Calculated properties

HfC (space group Fm-3m), dissolved Si, rich limits set by the pure elements or spontaneous vacancies, ignoring other compounds by RPBE on r2SCAN geometries (remark: the same calculation in r2SCAN missed its lab check; this route is in doubt) → equilibrium activation energy of diffusion by Hf vacancies, from its most stable site (Hf-rich) 12.14 eV, equilibrium activation energy of diffusion by Hf vacancies, from its most stable site (C-rich) 8.78 eV